Formula & Space group & Case & Method & Remark & Result \\
\hline
Cd4Hg2Se3Te3 & P3m1 & neutral Te interstitial, 36-atom cell, from the pure elements & r2SCAN+D3(BJ) & - & formation energy 1.63 eV \\
columbite titanium(IV) oxide & - & Ti-site Cu, 6.25% Cu & DFT (LDA) & - & net spin magnetisation per cell 1 Bohr magnetons; largest local magnetic moment (spin contribution) 0.427 Bohr magnetons \\
(100) CsAg3Se2 surface & C2/m & 15.2 Å film & DFT (LDA) & - & work function 4.01 eV \\
(11-20) CaNbB4 surface & P6/mmm & 9.3 Å film & DFT (LDA) & doubtful: it includes the strain energy of another functional's geometry & surface energy σ 2.96 J m⁻² \\
Sc8SnBi3 & I4mm & - & DFT (r2SCAN) & - & formation energy per atom -0.67 eV per atom \\
BaMgY2O5 & Immm & - & DFT-PBEsol & - & ε_s 25.8 \\
SnGe11 & P1 & Ge-site Al (site 9 of 11), 1 in 33 & PET-MAD-S 1.6 (machine-learned potential) & - & ΔE_sub -0.23 eV \\
(11-20) BaMnWO6 surface & P312 & 7.6 Å film & DFT (r2SCAN) & - & electron affinity 4.75 eV \\
(110) Pt2Au surface & I4/mmm & 4.0 Å film & DFT (r2SCAN) & - & average nearest-neighbor distance 2.736 Å; film thickness (nucleus to nucleus) 2.136 Å; shortest nearest-neighbor distance 2.668 Å \\
Heusler TiCu2Al & - & Ti-site Hf, 1 in 8 & WC & - & D(E) averaged from about 0.4 eV below to about 0.4 eV above E_F 0.448 states/eV per atom \\
Mo2CoNiSi2 & R3m & - & HISS & doubtful: the k-mesh, or the interpolation on it, may be too coarse & D(E) averaged from about 0.4 eV below to about 0.4 eV above E_F 0.614 states/eV per atom \\
TaMo & P4/nmm & neutral O interstitial defect, 32-atom cell, Ta-rich & r2SCAN+rVV10 & doubtful: it includes the strain energy of another functional's geometry & formation energy -2.08 eV \\